DFT results

Fe3 O3 Se2 Sr2 (space group #55), (100)-oriented surface, terminated by Fe over O, from the bulk band edges | r2SCAN | ionization potential 3.41 eV
thenardite-type Cd2SiO4, (111)-oriented surface, terminated by Cd over O, from the bulk band edges | HSE06 | ionization potential 6.28 eV
Al2 As1 Sb1 (space group #122), (101)-oriented surface, terminated by half a layer of Al over As, from the bulk band edges | r2SCAN+rVV10 | ionization potential 5.12 eV
BaFeN2 (space group Cmce), (130) surface, ending in Ba over N, Fe, N and Ba, from the bulk band edges | r2SCAN (remark: The ionisation energy lies outside the usual range, so it may be wrong) | ionization potential 1.63 eV
Gd1 O9 Ta3 (space group #12), (201)-oriented surface, terminated by Gd over 2 O, from the bulk band edges | HSE06 | ionization potential 7.15 eV
KMgPO4·H2O (space group #31), (010)-oriented surface, terminated by K over O, from the bulk band edges | HSE06 | ionization potential 6.01 eV
Hg1 Mg1 Se2 (space group #156), (11-20)-oriented surface, terminated by Hg1 Mg1 Se2 over Hg1 Mg1 Se2, from the bulk band edges | r2SCAN+rVV10 | ionization potential 5.70 eV
Be1 S4 Zn3 (space group #121), (001)-oriented surface, terminated by half a layer of Zn over 2 S, from the bulk band edges | r2SCAN | ionization potential 5.81 eV
Ca5 F1 P3 (space group #193), (0001)-oriented surface, terminated by half a layer of Ca2F over Ca3P3, from the bulk band edges | r2SCAN | ionization potential 2.08 eV
Au2 P2 Se6 Tl2 (space group #12), (010)-oriented surface, terminated by 2 Se (out of AuSe2) over Au (out of AuSe2) and Tl2P2Se2, from the bulk band edges | HSE06 | ionization potential 5.80 eV
double perovskite Ba2CaMoO6, (100)-oriented surface, terminated by O over 2 Ba, from the bulk band edges | r2SCAN | ionization potential 4.70 eV
AgCd2GaS4 (space group Pmn21), (010) surface, ending in S over Ag, from the bulk band edges | HSE06 | ionization potential 6.82 eV
Ag5 O4 P1 Se1 (space group #129), (001)-oriented surface, terminated by Se over 4 Ag, from the bulk band edges | HSE06 | ionization potential 5.89 eV
S1 Se7 Zn8 (space group #216), (100)-oriented surface, terminated by half a layer of Zn over Se3S, from the bulk band edges | HSE06 | ionization potential 5.96 eV
Cs1 Gd1 S2 (space group #166), (10-14)-oriented surface, terminated by S over CsGd, from the bulk band edges | HSE06 | ionization potential 4.97 eV
Tb4N2Se3 (space group C2/m), (001) surface, ending in half a plane of Se over Tb, from the bulk band edges | HSE06 (remark: 4f levels left out) | ionization potential 5.80 eV
Ag2 Al1 Ga1 S4 (space group #82), (110)-oriented surface, terminated by S over AgAl, from the bulk band edges | r2SCAN | ionization potential 6.25 eV
Be1 Cu2 Ge1 Te4 (space group #82), (110)-oriented surface, terminated by CuGeTe2 over CuBeTe2, from the bulk band edges | HSE06 | ionization potential 5.22 eV
O8 Sr6 Zr1 (space group #225), (210)-oriented surface, terminated by O over 2 Sr (out of Sr2ZrO2) and O, from the bulk band edges | HSE06 | ionization potential 4.81 eV
La1 P2 (space group #9), (110)-oriented surface, terminated by half a layer of P over 2 P, from the bulk band edges | HSE06 | ionization potential 5.05 eV
Ba2 Nb1 O6 Tb1 (space group #87), (001)-oriented surface, terminated by O over 2 Ba, from the bulk band edges | r2SCAN (remark: 4f levels left out) | ionization potential 4.19 eV
CuGaSnS4 (space group I-4), (001) surface, ending in half a plane of Ga over 2 S, from the bulk band edges | r2SCAN | ionization potential 6.41 eV
F3 O4 P1 Sn3 (space group #146), (11-20)-oriented surface, terminated by Sn over F, from the bulk band edges | r2SCAN | ionization potential 6.52 eV
Al1 N1 O1 Zn1 (space group #26), (110)-oriented surface, terminated by Al1 N1 O1 Zn1 over Al1 N1 O1 Zn1, from the bulk band edges | r2SCAN | ionization potential 5.90 eV